[optB88-vdW] TaWGe (101̄0) in P6̄2m, #189, film thickness 12.2 Å: density of states within about 0.2 eV of the Fermi level = 0.558 states/eV per atom
[DFT-PBEsol] K₂HgSnSe₄ (001) in I4̄2m, #121, film thickness 10.4 Å: ionization energy = 5.3 eV